DFT results

When MoPd5Au4 (P4/mmm) is calculated with r2SCAN, the nearest neighbours (Mo–Pd) is 2.73 Å, the nearest neighbours (Au–Au) is 2.81 Å and the nearest neighbours (Pd–Pd) is 2.81 Å.

We ran r2SCAN+U on RbFe(CO3)2 (R-3) and found that its nearest neighbours (C–O) is 1.28 Å, its nearest neighbours (Fe–O) is 2.02 Å and its nearest neighbours (Rb–O) is 2.86 Å.

When Sc3PdCu8 (P3m1) is calculated with r2SCAN, the nearest neighbours (Cu–Cu) is 2.41 Å, the nearest neighbours (Sc–Cu) is 2.73 Å and the nearest neighbours (Pd–Cu) is 2.80 Å.

When Sr3PdSn3 (C2/m) is calculated with r2SCAN, the nearest neighbours (Pd–Sn) is 2.77 Å, the nearest neighbours (Sn–Sn) is 2.94 Å and the nearest neighbours (Sr–Sn) is 3.36 Å.

When TiZn12 (I4/mmm) is calculated with r2SCAN, the nearest neighbours (Zn–Zn) is 2.51 Å and the nearest neighbours (Ti–Zn) is 3.00 Å.

We ran r2SCAN on CoNi2Rh (Ama2) and found that its nearest neighbours (Co–Ni) is 2.48 Å, its nearest neighbours (Ni–Ni) is 2.48 Å and its nearest neighbours (Co–Rh) is 2.54 Å.

We ran r2SCAN on CrCo6Ga5 (Cmmm) and found that its nearest neighbours (Co–Ga) is 2.44 Å and its nearest neighbours (Cr–Co) is 2.49 Å.

When K5PoO6 (C2/m) is calculated with r2SCAN, the nearest neighbours (Po–O) is 2.06 Å and the nearest neighbours (K–O) is 2.64 Å.

When LaY2Ir2PtZn3 (Amm2) is calculated with r2SCAN, the nearest neighbours (Pt–Zn) is 2.59 Å, the nearest neighbours (Ir–Zn) is 2.68 Å, the nearest neighbours (Y–Ir) is 2.91 Å and the nearest neighbours (La–Ir) is 2.94 Å.

When Ta2CrFe (Cmcm) is calculated with r2SCAN, the nearest neighbours (Cr–Cr) is 2.40 Å, the nearest neighbours (Cr–Fe) is 2.43 Å and the nearest neighbours (Ta–Fe) is 2.46 Å.

When KCaCo2Cl8 (P-1) is calculated with r2SCAN+U+rVV10, the nearest neighbours (Co–Cl) is 2.20 Å, the nearest neighbours (Ca–Cl) is 2.71 Å and the nearest neighbours (K–Cl) is 3.35 Å.

We ran r2SCAN+rVV10 on Ba3YTe4 (P2/c) and found that its nearest neighbours (Y–Te) is 3.18 Å and its nearest neighbours (Ba–Te) is 3.38 Å.

We ran r2SCAN on copper(II) aluminate spinel and found that its nearest neighbours (Al–O) is 1.91 Å and its nearest neighbours (Cu–O) is 1.95 Å.

We ran r2SCAN+U on Ac2Cu2O5 (C2/m) and found that its nearest neighbours (Cu–O) is 1.87 Å and its nearest neighbours (Ac–O) is 2.48 Å.

When YZr2Ir2In3 (Amm2) is calculated with r2SCAN, the nearest neighbours (Zr–Ir) is 2.77 Å, the nearest neighbours (Ir–In) is 2.88 Å, the nearest neighbours (Y–Ir) is 2.92 Å and the nearest neighbours (In–In) is 3.00 Å.

We ran r2SCAN+rVV10 on C16H12O4Sn (P-42_1c) and found that its nearest neighbours (H–C) is 1.08 Å, its nearest neighbours (C–C) is 1.36 Å, its nearest neighbours (C–O) is 1.36 Å and its nearest neighbours (Sn–C) is 2.12 Å.